According to PBE+U, InCo3Ga2O9 (Cmcm) has a formation enthalpy of -1.63 eV atom⁻¹. At the MACE-MPA-0 (machine-learned potential) level, RuS2 (P63/mmc) (remark: doubtful: it includes the strain energy of another functional's geometry) shows a formation enthalpy of -0.18 eV atom⁻¹. In the lab, RuS2 (Pa-3) shows a formation enthalpy of -201 kJ/mol, or -0.694 eV/atom. At the r²SCAN level, Ir2PtPdSi4 (Pm) (remark: doubtful: it includes the strain energy of another functional's geometry) shows a formation enthalpy of -0.72 eV atom⁻¹. At the PET-OMat-S (machine-learned potential) level, Ge5S2Se2Te (R-3m) shows a formation enthalpy of -0.16 eV atom⁻¹.